Computed values

With DFT (PBEsol), we obtain for monoclinic MgSnSi2O7 in No. 5 (fixed MgTiSi2O7 cell) a strong optical absorption onset E_onset at 10 μm⁻¹ of 5.251 eV, a reflectance R at λ = 589 nm of 8.570 %, a n at 589 nm of 1.828, a 589 nm extinction coefficient of 0.000, a n at 193 nm of 1.933 and a 193 nm extinction coefficient of 0.371.
Calculations on trigonal indium aluminum tungsten oxide InAlWO6 in No. 163 (+2.4% isotropic strain within the (11-20) plane) with HSE06 hybrid DFT yield a calculated lowest direct band-gap energy E_dir of 4.134 eV.
Calculations on tetragonal intermetallic Sc2TiCu in No. 123 with r2SCAN meta-GGA yield a length of lattice vector a of 3.112 Å, a c-axis lattice parameter of 7.806 Å, a density of 4.421 g cm⁻³, an average nearest-neighbor distance ⟨dNN⟩ of 2.881 Å, a min. Sc–1NN distance of 2.817 Å and a longest Sc–neighbour distance in the first coordination sphere of 3.112 Å.
Calculations on trigonal Zr5Se8Te2 in No. 156 (-2% isotropic strain within the (0001) plane) with r²SCAN+rVV10 yield a calculated energy gap of 0.0 eV.
Calculations on tetragonal gallium aluminum antimonide Ga5Al2Sb7 in No. 119 (uniaxially strained by +2.4% along [001]) with HSE06 hybrid DFT yield a V/N of 29 Å3/atom.
Calculations on bcc Sn in No. 229 with r²SCAN+SOC (remark: doubtful: it includes the strain energy of another functional's geometry) yield a ΔE vs. the cubic diamond phase of 241.4 meV per atom.
Calculations on orthorhombic ZnSnAsP in No. 24 (uniaxially strained by +3.6% along [100]) with r2SCAN meta-GGA yield a direction-averaged hole mass mh (harmonic mean) of 0.113 m_0, a strain energy of 6.680 meV per atom and a uniaxial stress (tension positive) of 2.601 GPa.
With r2SCAN meta-GGA, we obtain for LiZrIrSi in F-43m a CBM effective mass of 0.44 m_0.